Simulation summary

Q: What does LAK give for bcc Fe in Im-3m?
A: The density of states within about 0.2 eV of the Fermi level is 0.737 states/eV per atom, the mean Fermi velocity is 4.911 10⁵ m/s, the spin polarisation near the Fermi level is -69.08 % and the largest spin moment on one atom is 2.902 μB.
Experiment gives it an ordered moment of 2.18 μB (for Fe, net of 3d and 4s parts, neutron diffraction).

Q: What does r2SCAN+D3(BJ) give for Ga2Se2Te in R-3m?
A: The density of states within about 0.2 eV of the Fermi level is 0.256 states/eV per atom.

Q: What does PBEsol+D3 give for a sheet of GaTe?
A: The electron affinity is 3.6 eV.

Task: estimate the PBE result for Al$_4$NPSb$_2$ in R3m.
Answer: volume 22 Å³ per atom

Task: estimate the PET-OMAD-S (machine-learned potential) result for BiSb in F-43m.
Answer: energy relative to the R3m structure 335.7 meV/atom

Task: estimate the HSEsol result for Ti$_2$CCl$_2$ MXene.
Answer: computed band gap 0.0 eV

Task: estimate the PBE result for Nb3Fe20B6 in Fm-3m.
Answer: lattice constant a 10.70 Å

Task: estimate the r2SCAN result for rutile SnO2 in P42/mnm.
Answer: computed band gap 1.7 eV
When SnO2 (P42/mnm) is measured, the band gap is 3.7 eV (n-type).

Q: What does PBE give for Mn$_7$Co in Im$\bar{3}$m (remark: doubtful)?
A: The net moment is 1.2 μB per atom.

Task: estimate the AM05 result for HfVN$_2$ in P4/mmm (remark: doubtful: it includes the strain energy of another functional's geometry).
Answer: energy of formation -1.6 eV per atom

Q: What does PBE give for FePb$_2$TaO$_6$ in C2/m (remark: doubtful)?
A: The mean electron mass is 0.96 electron masses.

Task: estimate the PBEsol result for Li$_2$NbOsO$_6$ in R3 (under biaxial strain of -1.6% in the (0001) plane).
Answer: net moment 0.1 μB per atom